When polar Pca2₁ ZrO$_2$ with cation-site Y and anion-site H fractions of 3.12% and 1.56% respectively (zero stress, one Zr$_{31}$YO$_{63}$H special quasirandom structure (SQS)) is calculated with PBEsol (remark: not checked against measurements), the average high-frequency dielectric constant ε$_∞$ is 5.49.

We ran LDA on monoclinic (P21/c) Hf0.5Zr0.5O2 with Ga on 6.25% of the cation sites and P on 6.25% of the cation sites (stress-free, one quasi-random Hf14Zr14Ga2P2O64 cell) (remark: not checked against measurements) and found that its average high-frequency dielectric constant ε$_∞$ is 4.94.

When polar Pca2₁ HfO$_2$ with cation-site Al and anion-site H fractions of 3.12% and 1.56% respectively (zero stress, one Hf$_{31}$AlO$_{63}$H special quasirandom structure (SQS)) is calculated with LDA (remark: not checked against measurements), the average high-frequency dielectric constant ε$_∞$ is 5.14.

We ran r²SCAN+rVV10 on polar orthorhombic (Pca21) Hf0.25Zr0.75O2 with Ca on 6.25% of the cation sites and compensating vacancies on 3.12% of the O sites (stress-free, one quasi-random Zr23Hf7Ca2O62 cell) (remark: not checked against measurements) and found that its average high-frequency dielectric constant ε$_∞$ is 4.84.